Fe2Co3Ga in P-3m1, no. 164; r²SCAN; enthalpy of formation -0.25 eV atom⁻¹